r2SCAN+rVV10 gives single Re atom on freestanding 1T-PtSe₂ monolayer with one Se vacancy in the top Se layer (remark: this method missed its lab check; a lower state that displaces an atom of the sheet isn't counted) an energy of the Re atom at its global minimum site, bulk Re as reference of 2.48 eV.

r2SCAN+rVV10 predicts that a single Re adatom on suspended graphene containing a H-passivated divacancy, one H on each of its 4 edge atoms (remark: this method missed its lab check; the highest hop lies on one face, not in the crossing) has an energy at the through-sheet saddle point with respect to bulk rhenium of 7.41 eV and a relative energy of the pass-through transition state (zero: adatom on pristine sheet) of -0.38 eV.

r2SCAN+rVV10 gives one Re atom on free-standing monolayer h-BN with a single B vacancy whose 3 rim atoms are replaced by O (remark: this method missed its lab check) an energy of the Re atom at its global minimum site, bulk Re as reference of 7.41 eV and an energy at the most stable site relative to an adatom on the pristine sheet of -0.32 eV.

r2SCAN+rVV10 predicts that one Re atom on free-standing pristine monolayer 1H-WS2 (remark: this method missed its lab check; a lower state that displaces an atom of the sheet isn't counted) has an energy of the Re atom at its global minimum site, bulk Re as reference of 6.63 eV.